Computed values

monoclinic Zn₂Hg₂Se₃Te in Pm, at 6 GPa | Stillinger-Weber (force field) | V/N 24.3 Å3/atom